According to revTPSS, Pd₃Ni₃GeSi₂ (No. 174) ((0001) plane strained biaxially by -3%) has an average volume per atom of 12 Å³ per atom. At the PET-OMat-S (machine-learned potential) level, Fe3Sn2 (R-3m) shows an average volume per atom of 16 Å³ per atom.